First-principles data

monoclinic ZrO2 [P21/c], Fe on Zr's site, charge +2, spin 3, about C1 symmetry, nucleus: O with 1 Fe at 1.85 Å and 2 Zr at 2.11 Å, 1.85 Å from the atom with the most spin by DD-PBE0 on HSE06 geometries → isotropic ¹⁷O hyperfine coupling a -2.28 MHz, axial ¹⁷O hyperfine coupling b (A∥ = a + 2b) 2.77 MHz, quadrupole coupling eQVzz/h of ¹⁷O -5.01 MHz, net spin on the atom (in its Voronoi cell) 0.017 electrons